CrCl2 [Pnnm] | r2SCAN+U and HSE06 | electronic part of the relative permittivity (ε_el) 3.28 | phonon contribution to the static permittivity 3.23 | optical refractive index 1.81 | optical anisotropy Δn 0.128 | R (below E_g) 0.083 | electronic polarizability 7.27 Å³ per formula unit
β-HfNCl, hole transport | r2SCAN with spin–orbit coupling | max. power factor/τ (T = 300 K) 4.1 ×10¹⁰ W/(m K² s) | max. power factor/τ (T = 600 K) 9.7 ×10¹⁰ W/(m K² s) | max. power factor/τ (T = 900 K) 18 ×10¹⁰ W/(m K² s)